Simulation summary

formula & symmetry & system & method & remark & result \\
\hline
monoclinic BaAg₂HfSe₂S₂ & C2, #5 & - & PBEsol & doubtful & average electron effective mass 0.59 m_e \\
trigonal Sn₂S₃ & P-3m1, #164 & on the lattice of Sn2Se3 & rVV10 & without LO-TO splitting & highest-frequency Γ mode without LO–TO splitting 235 cm-1 \\